DFT-r2SCAN predicts that ordered Ga0.375Al0.625 (space group Fmmm, No. 69) has a R at λ = 450 nm of 93 %, a R at λ = 550 nm of 92 %, a R at λ = 633 nm of 92 % and a R at λ = 650 nm of 91 %.

DFT-r2SCAN gives Hf8C3N2 (space group C2/m, No. 12) a shear modulus of 106 GPa, a tensile modulus of 267 GPa, a Poisson's ratio of 0.26, a crystal density of 12.9 g cm⁻³, a bulk modulus B of 183 GPa and a universal anisotropy index (5G_V/GR + KV/KR − 6) of 0.51.

r2SCAN+rVV10 predicts that La3YSe6 (lanthanum yttrium selenide) (space group Pnnm, No. 58) has a nearest-neighbour Y–Se distance of 2.72 Å and a nearest-neighbour La–Se distance of 2.94 Å.

r2SCAN+U+rVV10 shifted to the HSE06 gap predicts that Cs2CrVBr6 (space group C2/m) has a n(589 nm) at 20° from the a axis of 1.83, a refractive index at 589 nm for light polarized at 13° to b of 1.85 and a refractive index (589 nm, 17° from c) of 1.88.

DFT-r2SCAN gives the Sr-Au compound Sr7Au5 (space group C2/m, No. 12) (remark: metallic, and in good metals electrons carry most of the heat) a B/G ratio of 2.42, a longitudinal acoustic velocity of 2.72 km/s, a transverse wave speed cT of 1.40 km/s, an average sound velocity of 1.57 km/s, a θ_Debye of 143 K and a κL,min of 0.29 W/(m K).

DFT-r2SCAN predicts that Ru2Zn2P (ruthenium zinc phosphide) (space group P4/mbm, No. 127) has an average Ru Bader charge of -0.34 e, an average Zn Bader charge of 0.42 e and an average P Bader charge of -0.16 e.

DFT-r2SCAN predicts that Sr2CaTi3O9 (strontium calcium titanium oxide) (space group P1, No. 1) has a nearest-neighbour Ti–O distance of 1.87 Å, a nearest-neighbour Ca–O distance of 2.42 Å and a nearest-neighbour Sr–O distance of 2.50 Å.

DFT-r2SCAN predicts that the La-Mg-Co-Ga compound LaMgCoGa2 (space group P4/mmm, No. 123) has a ⟨ε2^inter⟩ (800–2500 nm) of 26.

DFT-r2SCAN gives Ni3PtAl4 (space group R3) a free-carrier plasma energy without interband screening of 2.67 eV, a ħω of the lowest plasmon of 19.79 eV, a solar absorptance at zero transmittance of 46 %, a daylight transmittance of a 10 nm film of 25 %, a hyperbolic window width of 0.00 eV and a ⟨ε2^inter⟩ (800–2500 nm) of 36.

DFT-r2SCAN predicts that ThCr2Si2-type LaCo2Si2 has a (ρλ)_max (worst transport axis) of 18.3 ×10⁻¹⁶ Ω m².

r2SCAN+rVV10 gives C15H14N2O4 (space group C2/c, No. 15) an average atomic basin volume of carbon from Bader analysis of 9.2 Å^3, an average atomic basin volume of hydrogen from Bader analysis of 6.0 Å^3, an average atomic basin volume of oxygen from Bader analysis of 15.6 Å^3 and an average atomic basin volume of nitrogen from Bader analysis of 15.6 Å^3.

DFT-r2SCAN gives Tm3InN (space group Pm-3m) an imaginary part of the interband dielectric function at 0.5 eV of 0.00, an imaginary part of the interband dielectric function at 0.75 eV of 0.00, an imaginary part of the interband dielectric function at 1 eV of 0.00, an imaginary part of the interband dielectric function at 1.25 eV of 3.2, an imaginary part of the interband dielectric function at 1.5 eV of 14 and an imaginary part of the interband dielectric function at 2 eV of 25.